crystal; space group; experimental value; functional; remark; result
BaCu2Te2; I4/mmm; -; r2SCAN+rVV10; -; "electron eff. mass (ab plane) 0.20 m_0; electron mass parallel to the c-axis 39 m_0"
PtAu2F8; P21/c, monoclinic; -; r2SCAN shifted to the HSE06 gap; -; "refractive index in the long-wavelength limit 2.00; ε_inf 4.00; index of refraction at 589 nm 2.14; Δn(λ → ∞) 0.201; birefringence value (Δn) at λ = 589 nm 0.226; photon energy at which the direct absorption coefficient reaches 1 μm⁻¹ 2.63 eV"
SrHgCd; P-6m2, hexagonal; -; DFT (r2SCAN); -; "plasma frequency 4.81 eV; r.m.s. Fermi speed 6.38 ×10⁵ m/s; resistivity–mean free path product (ρλ) 14.9 ×10⁻¹⁶ Ω m²; minimum unscreened plasma frequency 4.77 eV; highest plasma frequency ωp in any direction 4.82 eV; resistivity scaling figure of merit ρλ for the best axis 14.4 ×10⁻¹⁶ Ω m²"
YTiPd6; P4/mmm; -; DFT (r2SCAN); -; "C11 234 GPa; C12 130 GPa; C13 124 GPa; C33 238 GPa; C44 86.3 GPa; C66 92.2 GPa"
Sc6Ge2P3Se; C2/m, monoclinic; -; DFT (r2SCAN); -; enthalpy of formation -1.4 eV/atom
Cs3TiBr6; C2/c, monoclinic; Cs3TiBr6 (phase not stated): formation enthalpy -463.1 kcal/mol; r2SCAN+U+rVV10; -; enthalpy of formation -1.8 eV/atom
Sb; Cmce, orthorhombic; "Sb (R-3m): longitudinal speed of sound 3.4 km/s (solid, probably near melting point), Debye temperature 207 K (calorimetric, low-temperature limit where available); Sb (α-As type, R-3m): transverse speed of sound 1800 m/s, or 1.8 km/s"; r2SCAN+rVV10; metallic, and in good metals electrons carry most of the heat; "Pugh's ratio B/G 1.79; compressional wave velocity 2.62 km/s; shear sound velocity 1.49 km/s; average sound speed v_avg 1.65 km/s; T_Debye 155 K; amorphous limit of the lattice thermal conductivity 0.31 W/m-K"
Zr2WNi; P4/mmm; -; DFT (r2SCAN); -; N(EF) 0.80 per eV per atom
PdAg2Au; I4/mmm, tetragonal; -; DFT (r2SCAN); -; average interband ε₂ between 800 and 2500 nm 11
Nb3Zn3N; Fd-3m, cubic; -; DFT (r2SCAN); -; "niobium 4d density of states at the Fermi energy per eV per niobium atom 1.06; zinc 3d density of states at the Fermi energy per eV per zinc atom 0.021; nitrogen 2p density of states at the Fermi energy per eV per nitrogen atom 0.17"
HfVSb; I4/mmm, tetragonal; -; DFT (r2SCAN); -; "interband contribution to ε2 at 3 eV 11; interband contribution to ε2 at 5 eV 11"
InGa2Sn2; I4/mmm, tetragonal; -; DFT (r2SCAN); -; "average volume of indium atoms by Bader partitioning 29.1 Å3; average volume of gallium atoms by Bader partitioning 21.5 Å3; average volume of tin atoms by Bader partitioning 27.5 Å3"
MnPd2Cu3; Fddd; -; DFT (r2SCAN); -; largest local spin moment inside an integration sphere 4.03 Bohr magnetons
BaAg2SnSeS3; P1, triclinic; -; hybrid DFT (HSE06); -; "calculated lowest direct bandgap 1.69 eV; calculated band gap in the presence of spin-orbit coupling 1.20 eV; calculated direct gap Eg,dir with spin-orbit coupling included 1.69 eV"
BeAlSiO4(OH); P21/c, monoclinic; -; DFT (r2SCAN); -; ΔE(VB1–VB2) 0.00 eV
CaBi2O4; Fdd2; -; DFT (r2SCAN); -; conduction-band effective mass 0.58 m_0